We ran DFT (PBEsol) on GeS$_{2}$ (#122) (-1.5% biaxial strain in the (001) plane) (remark: without LO-TO splitting) and found that its highest phonon wavenumber at q = 0 (without LO–TO splitting) is 402 cm-1.

We ran DFT (r2SCAN) on K$_{2}$AcLaS$_{4}$ (#10) (remark: without LO-TO splitting) and found that its highest phonon wavenumber at q = 0 (without LO–TO splitting) is 254 cm-1.

We ran MACE-MPA-0 (machine-learned potential) on AgCd$_{2}$GaTe$_{4}$ (#31) (remark: without LO-TO splitting) and found that its highest phonon wavenumber at q = 0 (without LO–TO splitting) is 184 cm-1.

When KInW$_{2}$O$_{8}$ (#164) is calculated with PET-OMat-S (machine-learned potential) (remark: without LO-TO splitting), the highest phonon wavenumber at q = 0 (without LO–TO splitting) is 952 cm-1.

When Sr$_{2}$TeBr$_{2}$ (#166) (+1.5% uniaxial strain along [0001]) is calculated with DFT-LDA (remark: without LO-TO splitting), the highest phonon wavenumber at q = 0 (without LO–TO splitting) is 163 cm-1.

When LuSbO$_{4}$ (#14) is calculated with DFT (r2SCAN) (remark: without LO-TO splitting), the highest phonon wavenumber at q = 0 (without LO–TO splitting) is 759 cm-1.

When CuHg2InS4 (Cm) (on the lattice of CuHg2InSe4) is calculated with MACE-MPA-0 (machine-learned potential) (remark: doubtful: this method may have relaxed the cell to another structure than the given one; without LO-TO splitting), the highest phonon wavenumber at q = 0 (without LO–TO splitting) is 268 cm-1.

When A15 Mo$_{3}$Ir (+1% uniaxial strain along [111]) is calculated with PET-OMat-S (machine-learned potential) (remark: without LO-TO splitting), the highest phonon wavenumber at q = 0 (without LO–TO splitting) is 262 cm-1.

We ran PET-OMat-S (machine-learned potential) on TiNb2Pt (P42/mmc) (remark: without LO-TO splitting) and found that its highest phonon wavenumber at q = 0 (without LO–TO splitting) is 306 cm-1.

When La$_{3}$In$_{2}$ (#71) (-2.4% biaxial strain in the (010) plane) is calculated with hybrid DFT (HSE06) (remark: without LO-TO splitting), the highest phonon wavenumber at q = 0 (without LO–TO splitting) is 152 cm-1.

When ScGeSbSe$_{4}$ (#160) is calculated with DFT-LDA (remark: without LO-TO splitting), the highest phonon wavenumber at q = 0 (without LO–TO splitting) is 278 cm-1.

When BaPb3Se4 (Cmmm) is calculated with DFT (r2SCAN) (remark: without LO-TO splitting), the highest phonon wavenumber at q = 0 (without LO–TO splitting) is 153 cm-1.

We ran HSE06+D3 on HfZr$_{3}$Br$_{8}$ (#160) (on the lattice of HfZr3Cl8) (remark: without LO-TO splitting) and found that its highest phonon wavenumber at q = 0 (without LO–TO splitting) is 296 cm-1.

We ran DFT (PBEsol) on SrMgSi (Pnma) (remark: without LO-TO splitting) and found that its highest phonon wavenumber at q = 0 (without LO–TO splitting) is 274 cm-1.

When ZnGeO$_{3}$ (#38) (+0.8% uniaxial strain along [010]) is calculated with DFT (r2SCAN) (remark: without LO-TO splitting), the highest phonon wavenumber at q = 0 (without LO–TO splitting) is 838 cm-1.

When Ca$_{3}$GeF$_{2}$ (#63) (on the lattice of Ca3SnF2) is calculated with DFT (r2SCAN) (remark: without LO-TO splitting), the highest phonon wavenumber at q = 0 (without LO–TO splitting) is 400 cm-1.